DFT results

Task: estimate the r2SCAN+U, at 300 K with vibrations result for V$_2$MnO$_7$ (P6$_3$/m, #176).
Answer: volume at 300 K with vibrations by r2SCAN+U 15.27 Å³ per atom